First-principles data

1. In2Ga3ScN6 [P3m1]: DFT-PBEsol electron band mass 0.14 m_0
2. HfN [#216]: DFT-PBE E_form -1.4 eV/atom [lab value: HfN (cubic, Fm-3m): formation enthalpy -373.6 kJ/mol (298 K)]
3. Hf₂CN [#166]: DFT-PBE average volume per atom 12 Å3/atom
4. Mg₇HgS₆Te₂ [#156]: SevenNet-0 (machine-learned potential) K_0 45 GPa
5. W3MoS8 [Pmm2], -3.6% biaxial strain in the (010) plane: DFT (LDA) average volume per atom 16 Å3/atom
6. Ga₂InScO₆ [#146]: DFT-PBEsol softest optical mode frequency at q = 0 (negative if unstable) 149.5 cm⁻¹
7. SnGeSi₄N₈ [#6]: DFT-PBE orientationally averaged effective hole mass (harmonic average) 1.380 m_0
8. Ta₂AgLiO₆ [#146], biaxial ε_∥ = -1.5%, (0001) plane: MACE-MPA-0 (machine-learned potential) average volume per atom 12 Å3/atom
9. AlGa₂As₃ [#119], biaxial ε_∥ = +2%, (001) plane: HSE06@PBE calculated VBM–CBM gap 1.0 eV
10. Cd₂SO₄ [#13]: revPBE orientationally averaged effective hole mass (harmonic average) 0.597 m_0
11. MoGeSi [#107], biaxial ε_∥ = +1.5%, (001) plane: DFT (LDA) strain energy 8.570 meV per atom, average in-plane normal stress (+ tensile, − compressive) 6.546 GPa
12. alpha-BeCl₂ [#72]: DFT-HSE06 calculated VBM–CBM gap 7.9 eV
13. Sn2SSe3 [P2/m]: PBE+D3(BJ) average volume per atom 25 Å3/atom
14. Ga₂InAsSb₂ [#8]: DFT-PBEsol min. Sb–1NN distance 2.613 Å, distance from antimony to the furthest atom in its first coordination sphere 2.811 Å
15. ZrSi₃C₄ [#160]: GFN1-xTB (tight binding) density of states within about 0.2 eV of the Fermi energy 0.447 states/eV per atom
16. Y₂La₄O₉ [#146], biaxial ε_∥ = -1%, (0001) plane: MACE-MPA-0 (machine-learned potential) (remark: without LO-TO splitting) ω_max(Γ) 517 cm⁻¹